tetragonal SiGe₃S₈ (No. 121) by rVV10 -> formation energy -0.48 eV atom⁻¹
monoclinic La₃Y₂LuSb₃Bi₃ (No. 8) by HSE06 -> formation energy -1.31 eV atom⁻¹
trigonal Pt₃S₂Se₄ (No. 164) by HSE06+D3(BJ) (remark: doubtful: it relaxed to a cell whose proportions differ from the given one's by over 8%) -> formation energy -0.48 eV atom⁻¹
Cd4HgSeTe4 (R3m) by LAK (remark: doubtful: it includes the strain energy of another functional's geometry) -> formation energy -0.52 eV atom⁻¹
LiLa2CuO2Se2 (P-4m2) by PBEsol -> formation energy -2.27 eV atom⁻¹
triclinic GaAlSTeSe (No. 1) by MS2 (remark: doubtful: it includes the strain energy of another functional's geometry) -> formation energy -0.69 eV atom⁻¹
tetragonal TaZnAl₂ (No. 123) by r2SCAN+rVV10 -> formation energy -0.20 eV atom⁻¹
Ga2AlB2P5 (Cm) by r2SCAN+D3(BJ) -> formation energy -0.37 eV atom⁻¹
tetragonal Li₄OBrI (No. 107) by r2SCAN -> formation energy -1.78 eV atom⁻¹
trigonal Hf₃ZrIn₂ (No. 164) by r2SCAN -> formation energy -0.22 eV atom⁻¹
trigonal Si₂Te₃ (No. 162) by PET-MAD-S 1.6 (machine-learned potential) (remark: doubtful: it includes the strain energy of another functional's geometry) -> formation energy -0.02 eV atom⁻¹; vs lab value: Si2Te3 (P-31c): formation enthalpy -18.3 kcal/mol (mass spectrometry of vapour)
monoclinic IrMnTe₄ (No. 10) by rVV10 -> formation energy -0.17 eV atom⁻¹